Simulation summary

| crystal | case | functional | remark | bonded Ge–Si distance [Å] | minimum bond distance r_min(Ge–Ge) [Å] | longest Ge–Ge bond length [Å] |
|---|---|---|---|---|---|---|
| Si0.5Ge0.5(100), with OH on each dimer's Si and H on its Ge, on alternate sides of the row | surface Ge atom (bonded to Si and 3 Ge; 2.7 Å below the surface's top heavy atom; one of 3 alike) | r²SCAN+rVV10 | one random arrangement of the alloy | 2.39 | 2.43 | 2.46 |